{"compound": "MgSn(PO4)2", "space_group": "C2/m, monoclinic", "system": "temp. 300 K", "method": "r2SCAN", "median vg (heat carriers, lowest-κ direction) [km/s]": 2.0, "median lifetime of phonons carrying heat along the worst-conducting direction [ps]": 8.1}
{"compound": "PdGeSeS2", "space_group": "C2/m, monoclinic", "system": "temp. 600 K", "method": "r2SCAN+rVV10", "median vg (heat carriers, lowest-κ direction) [km/s]": 1.0, "median lifetime of phonons carrying heat along the worst-conducting direction [ps]": 18}
{"compound": "Mg2Al2Se3S2", "space_group": "P-3m1, trigonal", "system": "temp. 300 K", "method": "r2SCAN+rVV10", "median group speed of heat-carrying modes in the direction of best heat conduction [km/s]": 2.2, "median phonon scattering time for heat-carrying modes in the direction of best heat conduction [ps]": 14}
{"compound": "AsSBr", "space_group": "P21/c", "system": "at 300 K", "method": "r2SCAN+rVV10", "median group speed of heat-carrying modes in the direction of best heat conduction [km/s]": 1.0, "median phonon scattering time for heat-carrying modes in the direction of best heat conduction [ps]": 5.0}
{"compound": "Ta2Se", "space_group": "P4/nmm", "system": "at 300 K", "method": "r2SCAN+rVV10", "median group speed of heat-carrying modes in the direction of best heat conduction [km/s]": 1.5, "median phonon scattering time for heat-carrying modes in the direction of best heat conduction [ps]": 14}
{"compound": "HfZr2S6", "space_group": "C2/m, monoclinic", "system": "temp. 300 K", "method": "r2SCAN+rVV10", "median vg (heat carriers, lowest-κ direction) [km/s]": 1.6, "median lifetime of phonons carrying heat along the worst-conducting direction [ps]": 44}
{"compound": "HfP2Se6", "space_group": "R3, rhombohedral", "system": "temp. 300 K", "method": "r2SCAN+rVV10", "median vg (heat carriers, lowest-κ direction) [km/s]": 1.2, "median lifetime of phonons carrying heat along the worst-conducting direction [ps]": 46}
{"compound": "BaSrCa2Sb2O", "space_group": "I4mm", "system": "at 300 K", "method": "r2SCAN+rVV10", "median vg (heat carriers, lowest-κ direction) [km/s]": 1.6, "median lifetime of phonons carrying heat along the worst-conducting direction [ps]": 29}
{"compound": "magnesium telluride", "space_group": "P6_3/m, hexagonal", "system": "temp. 300 K", "method": "r2SCAN+rVV10", "median group speed of heat-carrying modes in the direction of best heat conduction [km/s]": 1.2, "median phonon scattering time for heat-carrying modes in the direction of best heat conduction [ps]": 13}
{"compound": "ilmenite NaSbO3", "space_group": "R-3", "system": "at 600 K", "method": "r2SCAN", "median vg (heat carriers, lowest-κ direction) [km/s]": 2.0, "median lifetime of phonons carrying heat along the worst-conducting direction [ps]": 6.3}
{"compound": "NiAu2GaO6", "space_group": "C2/c, monoclinic", "system": "temp. 600 K", "method": "r2SCAN+U", "median group speed of heat-carrying modes in the direction of best heat conduction [km/s]": 2.1, "median phonon scattering time for heat-carrying modes in the direction of best heat conduction [ps]": 8.2}
{"compound": "CdZn4O5", "space_group": "I-4m2", "system": "at 300 K", "method": "r2SCAN", "median group speed of heat-carrying modes in the direction of best heat conduction [km/s]": 1.8, "median phonon scattering time for heat-carrying modes in the direction of best heat conduction [ps]": 14}
{"compound": "CrVS3", "space_group": "P2_1/m, monoclinic", "system": "temp. 600 K", "method": "r2SCAN", "median group speed of heat-carrying modes in the direction of best heat conduction [km/s]": 2.5, "median phonon scattering time for heat-carrying modes in the direction of best heat conduction [ps]": 5.9}
{"compound": "MnGaAlO4", "space_group": "Cmcm, orthorhombic", "system": "temp. 300 K", "method": "r2SCAN+U", "median group speed of heat-carrying modes in the direction of best heat conduction [km/s]": 3.6, "median phonon scattering time for heat-carrying modes in the direction of best heat conduction [ps]": 8.1}
{"compound": "SrGaAlSe4", "space_group": "P4/nbm", "system": "at 300 K", "method": "r2SCAN+rVV10", "median vg (heat carriers, lowest-κ direction) [km/s]": 1.3, "median lifetime of phonons carrying heat along the worst-conducting direction [ps]": 12}
{"compound": "PbCuP2O7", "space_group": "P2_1/c, monoclinic", "system": "temp. 600 K", "method": "r2SCAN", "median vg (heat carriers, lowest-κ direction) [km/s]": 1.1, "median lifetime of phonons carrying heat along the worst-conducting direction [ps]": 3.6}
{"compound": "NdBi2O4Cl", "space_group": "P4/mmm, tetragonal", "system": "temp. 600 K", "method": "r2SCAN", "median group speed of heat-carrying modes in the direction of best heat conduction [km/s]": 1.9, "median phonon scattering time for heat-carrying modes in the direction of best heat conduction [ps]": 4.7}
{"compound": "InBS2", "space_group": "R-3m", "system": "at 300 K", "method": "r2SCAN", "median group speed of heat-carrying modes in the direction of best heat conduction [km/s]": 1.3, "median phonon scattering time for heat-carrying modes in the direction of best heat conduction [ps]": 1.3}
{"compound": "CuMoO4", "space_group": "P-1", "system": "at 600 K", "method": "r2SCAN", "median vg (heat carriers, lowest-κ direction) [km/s]": 1.5, "median lifetime of phonons carrying heat along the worst-conducting direction [ps]": 2.0}
{"compound": "InGeAsS", "space_group": "P3m1", "system": "at 300 K", "method": "r2SCAN+rVV10", "median vg (heat carriers, lowest-κ direction) [km/s]": 0.82, "median lifetime of phonons carrying heat along the worst-conducting direction [ps]": 75}
{"compound": "RbDyO2", "space_group": "R-3m, rhombohedral", "system": "temp. 600 K", "method": "r2SCAN", "median group speed of heat-carrying modes in the direction of best heat conduction [km/s]": 2.0, "median phonon scattering time for heat-carrying modes in the direction of best heat conduction [ps]": 3.2}
{"compound": "KV5Se8", "space_group": "Cm", "system": "at 600 K", "method": "r2SCAN", "median group speed of heat-carrying modes in the direction of best heat conduction [km/s]": 1.7, "median phonon scattering time for heat-carrying modes in the direction of best heat conduction [ps]": 3.4}
{"compound": "ZrGeTe4", "space_group": "Cmc2_1, orthorhombic", "system": "temp. 600 K", "method": "r2SCAN+rVV10", "median vg (heat carriers, lowest-κ direction) [km/s]": 1.1, "median lifetime of phonons carrying heat along the worst-conducting direction [ps]": 36}
{"compound": "AgMgIrF6", "space_group": "P-31c, trigonal", "system": "temp. 300 K", "method": "r2SCAN", "median group speed of heat-carrying modes in the direction of best heat conduction [km/s]": 1.3, "median phonon scattering time for heat-carrying modes in the direction of best heat conduction [ps]": 5.4}